DFT results

Q: What does PET-MAD-S 1.6 (machine-learned potential) give for anti-Ruddlesden–Popper Ca4As2O (-1.5% biaxial strain in the (100) plane)?
A: The average volume per atom is 22.0 Å³ per atom.

Task: estimate the SCAN+rVV10 result for silver gallium sulfide (AgGaS2) (space group P3m1) (+3% uniaxial strain along [11-20]) (remark: doubtful).
Answer: hole effective mass mh* harmonically averaged over directions 0.573 m0

Q: What does SevenNet-0 (machine-learned potential) give for ZnMnSi (space group P4/nmm) (remark: not the ground state)?
A: The bulk modulus B0 is 96 GPa.

Q: What does rev-vdW-DF2 give for ZrPt2S2Se4 (space group Cm)?
A: The theoretical lowest direct bandgap is 0.633 eV.